We ran PBEsol (partly with r2SCAN force constants) + T-matrix and Boltzmann transport on Pb on C's site in 4H-SiC in P63mc (4H polytype, hexagonal (h) C site, neutral, averaged over directions) (remark: the same calculation in r2SCAN missed its lab check; from a small supercell, whose images affect the defect strongly) and found that its threshold defect concentration (10% decrease in lattice thermal conductivity κ_lat, 300 K) is 1.5e+18 cm⁻³ and its threshold defect concentration (50% decrease in lattice thermal conductivity κ_lat, 300 K) is 2.7e+19 cm⁻³.